Computed values

According to DFT-r2SCAN, a neutral missing Zn atom in Ti3ZnO in Cmcm (in the zinc-rich limit) has a formation energy before relaxation of 2.50 eV.
At the r2SCAN+rVV10 level, the (10-110) surface of TlTbS2 in R-3m (S termination above TlTb, from the bulk band edges) (remark: 4f levels left out) shows an ionization potential of 4.8 eV.
According to DFT-r2SCAN, the (01-12) surface of Rh3ZnIn3 in R-3m (a half layer of Rh2In2 termination above RhZnIn) has a workfunction of 4.5 eV.
At the r2SCAN+rVV10 level, the (010) surface of Ag2TeSeS2 in Cc (ending in S over Ag, from the bulk band edges) shows an electron affinity χ of 4.4 eV.